formula & space group & system & theory & remark & CBM effective mass [m₀] \\
\hline
zinc titanium oxide (ZnTiO$_3$) & Pna2$_1$, #33 & - & PBE+U & doubtful & 1.96 \\
LiO4I & I41/a & sheet, 5 layers & PBE+D3(BJ) & - & 0.66 \\
tungsten sulfide (WS$_2$) & P6$_3$/mmc, #194 & sheet, 2-layer stack & MS2 & - & 0.61 \\
Ga2Al4SbPAs4 & C222 & - & r²SCAN & - & 0.15 \\
ScBiSTe$_2$ & R3m, #160 & - & r²SCAN+rVV10 & doubtful & 0.77 \\
Y2TaNbO8 & C2 & - & PBE & doubtful & 3.27 \\
Ca12Bi2PSb3O3 & Fmm2 & - & revPBE+D3(BJ) & - & 0.21 \\
wurtz-stannite SnCdLi$_2$S$_4$ & - & - & r²SCAN & - & 0.29 \\
yttrium scandium aluminum nitride (Y$_2$ScAl$_3$N$_6$) & C2/m, #12 & - & PBE & doubtful & 0.35 \\
sodium silver aluminum oxide (Na$_2$AgAl$_3$O$_6$) & C2/m, #12 & - & r²SCAN+D4 & - & 0.41 \\
Na4MgTe2Cl2 & I4/mmm & - & r²SCAN & - & 0.37 \\
In2GaAlO6 & Cm & - & r²SCAN & - & 0.25 \\
Al2SeS & P63mc & sheet, 1 layer & optB88-vdW & - & 0.55 \\
MoSeTe & P6$_3$mc, #186 & sheet, 2-layer stack & LDA & - & 0.60 \\
AlIn2GaN4 & Cm & - & PBEsol & - & 0.10 \\
ordered SnSe$_{0.5}$S$_{1.5}$ & P-3m1, #164 & - & LDA & - & 0.38 \\
MnCs$_2$H$_5$F & I4mm, #107 & - & revPBE & - & 3.33 \\
CdI2-type HfS$_2$ & - & sheet, 2-layer stack & PBE+D3(BJ) & - & 0.43 \\
lead fluoride (PbF$_4$) & I4/mmm, #139 & sheet, 2-layer stack & LDA & - & 0.88 \\
ordered BaTe$_{0.25}$S$_{0.75}$ & Pm-3m, #221 & - & PBEsol & - & 0.40 \\
3R-MoS2 & R3m & sheet, 3 layers & LDA & - & 0.73 \\
ordered Cd$_{0.75}$Zn$_{0.25}$S & Cm, #8 & - & LDA & - & 0.11 \\
GeSn$_2$SiO$_8$ & P2/m, #10 & - & r²SCAN & - & 0.26 \\
LiNbO3-type TaLiO$_3$ & - & - & r²SCAN & doubtful & 1.03 \\
Ga$_8$Te$_3$SeS$_4$ & - & sheet & PBE & - & 0.20 \\
indium aluminum sulfide (InAlS$_3$) & R3c, #161 & - & PBE+D3 & - & 0.15 \\
B$_2$PN & Cm, #8 & - & PBE & - & 0.43 \\
ordered InCl$_{0.5}$Br$_{0.5}$ & Amm2, #38 & - & vdW-DF-cx & - & 0.24 \\
ordered Cs$_{0.75}$Rb$_{0.25}$H & Pm-3m, #221 & - & PBE+D3 & - & 0.49 \\
PbAl2O4 & Ama2 & - & LDA & - & 0.98 \\
Mg2ZnCl6 & C2/m & - & PBE+D3(BJ) & - & 0.52 \\
Sb$_2$SeTe$_2$ & R3m, #160 & sheet, 2-layer stack & rev-vdW-DF2 & - & 0.10 \\